First-principles data

hexagonal RuMoSi (space group P-62m, #189) by PET-OMat-S (machine-learned potential) → elastic tensor component C44 97.35 GPa, Poisson's ratio (Hill) 0.313, polycrystalline P-wave velocity 6.562 km s⁻¹, vt (polycrystal) 3.425 km s⁻¹, elastic Debye temperature θD 471.6 K